First-principles data

formula; symmetry; theory; magnetization M [μB per atom]
Ga2SiO5; Pnnm, no. 58; DFT (r2SCAN); 0.00